* non-crystalline In–Ga–Zn oxide with [In]:[Ga]:[Zn] = 2:2:1, O atom (bonded to 2 Ga and 1 Zn; 2.84 Å from the defect) at interstitial H (charge -1; as H on metal; nearest metals In at 1.9 Å, In at 2.0 Å, Ga at 2.6 Å, Ga at 3.1 Å and In at 3.1 Å): HSE06 on r2SCAN geometries (remark: such values missed their lab check; a learned potential made the glass; usually not the lowest form at this charge) quadrupole coupling C_Q of ¹⁷O 5.41 MHz
* a-TiO₂ with a surface OH coverage of 4.1 per nm², bis(cyclopentadienyl)dihydridomolybdenum adsorbed, 1.46 nm² periodic slab model: transition-state theory on optB88-vdW//r2SCAN+rVV10 (remark: not checked against measurements; one patch of a glass that a learned potential made) Arrhenius activation energy of molecular desorption (250 °C) 1.39 eV, log10 of the rate constant of molecular desorption in s⁻¹ (150 °C) 0.7, log10 of the rate constant of molecular desorption in s⁻¹ (250 °C) 3.9, log10 of the rate constant of molecular desorption in s⁻¹ (350 °C) 6.0, log10 of the rate constant of molecular desorption in s⁻¹ (450 °C) 7.5
* interstitial H near the interface of Si3N4 on Si(001), 7.2 Å into the Si from interface 1, bonded to 2 Si at charge +1, bonded to 1 Si at charge -1: DFT-HSE06 (remark: one site in one model) net spin moment (charge state -1) 0.00 μB, length of the H atom's shortest bond, to Si (charge state -1) 1.678 Å, intrinsic atomic orbital (IAO) charge of the H atom (charge state -1) -0.23 e
* gaseous GaH(OMe)2⁻, doublet, anion of: hydridodimethoxogallium: ωB97X-D3(BJ) Ga-H distance (center to ligand) 1.614 Å, Ga-O distance (center to ligand) 1.884 Å, smallest H-Ga-O angle 107 degrees, largest H-Ga-O angle 108 degrees, O-Ga-O angle 107 degrees